orthorhombic Hf₂ZrTa₃Fe₆ (Cmmm, #65)
functional: PET-OMat-S (machine-learned potential)
lowest optical phonon frequency at Γ (imaginary shown as negative): 83.81 cm^-1

Hg4CdSe4Te (Imm2)
functional: DFT-r2SCAN
lowest optical phonon frequency at Γ (imaginary shown as negative): 14.35 cm^-1